Relaxed structures from a DFT study of Al(CH3)3 adsorbed on Al-terminated θ-CuAl2(001) precovered with 2.2 Me-amd per nm²

They can include metastable forms and reference structures, such as a clean host or a free molecule. Learned potentials proposed many of the starting structures, and made any amorphous part.

A slab (Al81C19Cu30H45N8), relaxed in rev-vdW-DF2 with the first 60 atoms held:
183
Lattice="13.5152 0 0 0 13.5152 0 0 0 30" pbc="T T F"
Al 2.275 0.068 6
Al 5.474 0.428 6
Al 13.447 2.275 6
Al 3.131 2.635 6
Al 7.681 2.771 6
Al 10.88 3.131 6
Al 5.338 4.978 6
Al 8.537 5.338 6
Al 13.087 5.474 6
Al 2.771 5.834 6
Al 10.744 7.681 6
Al 0.428 8.041 6
Al 4.978 8.177 6
Al 8.177 8.537 6
Al 2.635 10.384 6
Al 5.834 10.744 6
Al 10.384 10.88 6
Al 0.068 11.24 6
Al 8.041 13.087 6
Al 11.24 13.447 6
Cu 0 0 7.218
Cu 9.461 1.352 7.218
Cu 5.406 2.703 7.218
Cu 1.352 4.055 7.218
Cu 10.812 5.406 7.218
Cu 6.758 6.758 7.218
Cu 2.703 8.109 7.218
Cu 12.164 9.461 7.218
Cu 8.109 10.812 7.218
Cu 4.055 12.164 7.218
Al 3.987 0.924 8.435
Al 7.186 1.284 8.435
Al 11.736 1.419 8.435
Al 1.419 1.779 8.435
Al 9.393 3.627 8.435
Al 12.591 3.987 8.435
Al 3.627 4.122 8.435
Al 6.826 4.482 8.435
Al 1.284 6.33 8.435
Al 4.482 6.69 8.435
Al 9.033 6.826 8.435
Al 12.232 7.186 8.435
Al 6.69 9.033 8.435
Al 9.889 9.393 8.435
Al 0.924 9.529 8.435
Al 4.122 9.889 8.435
Al 12.096 11.736 8.435
Al 1.779 12.096 8.435
Al 6.33 12.232 8.435
Al 9.529 12.591 8.435
Cu 0 0 9.653
Cu 9.461 1.352 9.653
Cu 5.406 2.703 9.653
Cu 1.352 4.055 9.653
Cu 10.812 5.406 9.653
Cu 6.758 6.758 9.653
Cu 2.703 8.109 9.653
Cu 12.164 9.461 9.653
Cu 8.109 10.812 9.653
Cu 4.055 12.164 9.653
Al 2.254 0.052 10.832
Al 5.507 0.413 10.791
Al 13.405 2.272 10.782
Al 3.104 2.629 10.829
Al 7.687 2.799 10.805
Al 10.886 3.114 10.799
Al 5.291 4.995 10.784
Al 13.083 5.456 10.834
Al 10.73 7.671 10.842
Al 0.43 7.989 10.766
Al 5.002 8.178 10.789
Al 8.188 8.542 10.841
Al 2.619 10.382 10.825
Al 5.841 10.709 10.786
Al 10.408 10.913 10.805
Al 0.065 11.242 10.825
Al 8.551 5.35 10.854
Al 2.754 5.819 10.862
Al 8.076 13.068 10.884
Al 11.236 13.427 10.863
Cu 9.469 1.305 12.13
Cu 5.342 2.732 12.139
Cu 1.329 4.059 12.126
Cu 6.805 6.761 12.106
Cu 2.728 8.069 12.132
Cu 12.195 9.437 12.102
Cu 13.475 13.495 12.14
Cu 10.803 5.42 12.172
Cu 8.12 10.82 12.18
Cu 3.994 12.111 12.161
Al 3.871 0.929 12.979
Al 12.507 3.737 13.021
Al 4.522 6.585 13.017
Al 12.509 7.097 13.026
Al 9.912 9.311 12.994
Al 0.998 9.581 12.958
Al 4.422 9.763 13
Al 6.303 12.294 13.039
Al 7.147 1.275 13.076
Al 1.375 1.777 13.063
Al 9.324 3.594 13.055
Al 6.818 4.469 13.083
Al 9.707 12.523 13.217
Al 3.547 4.068 13.306
Al 9.014 6.788 13.302
Al 1.749 12.173 13.301
Al 11.627 1.206 13.378
Al 1.527 6.2 13.402
Al 6.962 8.863 13.426
Al 12.387 11.606 13.365
N 3.284 4.041 15.246
N 8.787 6.747 15.245
H 8.222 11.252 15.215
N 9.567 12.84 15.16
N 11.364 0.82 15.281
H 4.715 2.518 15.307
H 10.442 5.471 15.276
N 1.941 5.962 15.306
H 11.17 10.178 15.32
N 12.899 11.359 15.265
N 1.558 12.236 15.254
H 3.568 12.807 15.323
N 7.234 8.505 15.35
H 1.134 7.885 15.471
H 13.248 1.687 15.558
H 6.01 10.182 15.615
C 10.359 0.147 15.861
C 2.582 4.958 15.926
C 7.962 7.54 15.94
C 0.494 11.753 15.911
C 8.58 12.045 15.887
C 4.051 3.05 16.003
C 9.682 5.845 15.977
C 11.928 10.564 16.02
C 2.75 12.593 16.026
C 1.399 7.045 16.132
C 12.351 1.458 16.155
C 6.407 9.351 16.216
H 7.701 12.641 16.194
H 9.149 4.966 16.383
H 3.402 2.295 16.482
H 12.394 9.691 16.509
H 11.996 2.417 16.576
H 5.53 8.81 16.62
H 2.594 13.5 16.638
H 0.475 6.754 16.666
H 3.087 11.775 16.685
H 4.687 3.514 16.776
H 10.211 6.358 16.798
H 11.391 11.152 16.787
H 9.009 11.555 16.781
H 2.135 7.417 16.865
H 12.66 0.796 16.982
H 6.977 9.778 17.059
C 10.108 0.322 17.343
C 2.544 4.878 17.435
C 7.857 7.366 17.439
C 0.569 11.583 17.412
H 9.036 0.259 17.564
H 10.475 1.293 17.693
H 1.004 10.599 17.666
H 2.575 3.837 17.776
H 1.64 5.345 17.839
H 8.177 6.369 17.755
H 6.825 7.52 17.778
H 3.414 5.395 17.875
H 13.092 11.63 17.874
H 1.202 12.349 17.873
H 10.611 13.056 17.94
H 8.485 8.106 17.965
H 11.633 9.216 18.928
H 8.859 10.994 19.402
H 10.901 7.848 19.756
C 11.488 8.768 19.927
H 12.476 8.46 20.302
C 8.812 10.729 20.471
H 8.014 9.97 20.561
H 8.471 11.616 21.025
Al 10.521 9.999 21.118
H 11.599 11.556 22.837
C 11.227 10.517 22.875
H 12.062 9.888 23.215
H 10.449 10.503 23.655

A slab (Al80C16Cu30H36N8), relaxed in rev-vdW-DF2 with the first 60 atoms held:
170
Lattice="13.5152 0 0 0 13.5152 0 0 0 27.5" pbc="T T F"
Al 2.275 0.068 6
Al 5.474 0.428 6
Al 13.447 2.275 6
Al 3.131 2.635 6
Al 7.681 2.771 6
Al 10.88 3.131 6
Al 5.338 4.978 6
Al 8.537 5.338 6
Al 13.087 5.474 6
Al 2.771 5.834 6
Al 10.744 7.681 6
Al 0.428 8.041 6
Al 4.978 8.177 6
Al 8.177 8.537 6
Al 2.635 10.384 6
Al 5.834 10.744 6
Al 10.384 10.88 6
Al 0.068 11.24 6
Al 8.041 13.087 6
Al 11.24 13.447 6
Cu 0 0 7.218
Cu 9.461 1.352 7.218
Cu 5.406 2.703 7.218
Cu 1.352 4.055 7.218
Cu 10.812 5.406 7.218
Cu 6.758 6.758 7.218
Cu 2.703 8.109 7.218
Cu 12.164 9.461 7.218
Cu 8.109 10.812 7.218
Cu 4.055 12.164 7.218
Al 3.987 0.924 8.435
Al 7.186 1.284 8.435
Al 11.736 1.419 8.435
Al 1.419 1.779 8.435
Al 9.393 3.627 8.435
Al 12.591 3.987 8.435
Al 3.627 4.122 8.435
Al 6.826 4.482 8.435
Al 1.284 6.33 8.435
Al 4.482 6.69 8.435
Al 9.033 6.826 8.435
Al 12.232 7.186 8.435
Al 6.69 9.033 8.435
Al 9.889 9.393 8.435
Al 0.924 9.529 8.435
Al 4.122 9.889 8.435
Al 12.096 11.736 8.435
Al 1.779 12.096 8.435
Al 6.33 12.232 8.435
Al 9.529 12.591 8.435
Cu 0 0 9.653
Cu 9.461 1.352 9.653
Cu 5.406 2.703 9.653
Cu 1.352 4.055 9.653
Cu 10.812 5.406 9.653
Cu 6.758 6.758 9.653
Cu 2.703 8.109 9.653
Cu 12.164 9.461 9.653
Cu 8.109 10.812 9.653
Cu 4.055 12.164 9.653
Al 2.298 0.09 10.813
Al 5.509 0.452 10.788
Al 13.39 2.288 10.765
Al 5.357 4.972 10.833
Al 13.097 5.499 10.779
Al 2.8 5.823 10.82
Al 10.718 7.652 10.828
Al 0.437 8.012 10.791
Al 4.973 8.202 10.793
Al 8.168 8.528 10.82
Al 5.821 10.751 10.82
Al 10.371 10.854 10.838
Al 0.125 11.214 10.774
Al 8.025 13.111 10.787
Al 11.23 13.402 10.798
Al 3.161 2.678 10.861
Al 7.685 2.802 10.881
Al 10.836 3.143 10.851
Al 8.518 5.319 10.861
Al 2.668 10.387 10.859
Cu 9.464 1.354 12.105
Cu 1.361 4.078 12.095
Cu 6.749 6.792 12.112
Cu 12.135 9.406 12.118
Cu 8.08 10.812 12.13
Cu 4.076 12.177 12.128
Cu 0.04 13.443 12.129
Cu 10.774 5.389 12.173
Cu 2.716 8.111 12.158
Cu 5.435 2.801 12.276
Al 3.959 0.955 13.018
Al 11.781 1.419 13.043
Al 1.443 1.758 12.979
Al 12.608 3.919 13.014
Al 4.443 6.514 12.991
Al 12.469 7.08 12.999
Al 6.41 9.128 13.018
Al 9.793 9.185 13.002
Al 0.915 9.638 12.966
Al 6.42 12.501 13.001
Al 12.056 11.7 13.063
Al 9.559 12.581 13.076
Al 9.429 3.561 13.28
Al 6.839 4.636 13.329
Al 1.496 6.226 13.343
Al 8.93 6.669 13.333
Al 1.866 12.16 13.296
Al 7.345 1.513 13.398
Al 3.456 4.02 13.43
Al 3.893 10.035 13.405
N 9.585 3.171 15.206
N 2.031 12.102 15.249
N 7.739 1.728 15.312
N 2.822 3.916 15.319
H 10.998 4.705 15.324
N 6.864 5.035 15.268
N 1.79 6.016 15.27
N 8.707 6.472 15.265
N 3.531 10.3 15.321
H 0.442 13.463 15.273
H 10.569 7.409 15.442
H 1.38 8.062 15.419
H 3.744 2.048 15.533
H 5.503 3.483 15.469
H 4.591 8.505 15.524
H 5.924 0.734 15.612
C 8.797 2.328 15.884
C 10.628 3.879 15.948
C 2.142 4.902 15.925
C 7.697 5.866 15.903
C 2.792 11.238 15.935
C 1.298 7.159 16.045
C 1.073 12.924 15.994
C 3.112 2.728 16.121
C 5.895 4.308 16.077
C 9.676 7.23 16.06
C 6.845 0.95 16.175
H 11.494 3.229 16.177
C 4.257 9.34 16.16
H 0.234 7.057 16.327
H 2.196 2.167 16.371
H 5.038 4.939 16.375
H 9.294 8.223 16.362
H 7.274 13.487 16.46
H 1.566 0.163 16.63
H 5.165 9.78 16.613
H 0.406 12.313 16.628
H 10.25 4.314 16.889
H 6.348 3.866 16.981
H 9.996 6.68 16.96
H 1.898 7.329 16.953
H 3.627 8.921 16.961
H 6.564 1.498 17.09
H 3.642 2.968 17.06
C 9.117 2.031 17.333
C 1.756 4.735 17.379
C 7.478 6.14 17.376
C 2.793 11.293 17.446
H 10.199 2.072 17.509
H 8.764 1.035 17.621
H 1.356 3.726 17.552
H 6.408 6.127 17.618
H 0.994 5.457 17.684
H 7.88 7.118 17.661
H 3.78 11.038 17.849
H 2.519 12.287 17.814
H 2.068 10.573 17.864
H 8.644 2.762 18.011
H 2.629 4.853 18.044
H 7.967 5.38 18.008
